When gaseous TaF5(OMe2) (name: (dimethyl ether)pentafluorotantalum) is calculated with ωB97X-D3(BJ), the energy of zero-point vibrations is 2.566 eV.
When gaseous GaMe(NH3) (name: ammine(methyl)gallium) is calculated with ωB97X-D3(BJ), the energy of zero-point vibrations is 1.940 eV.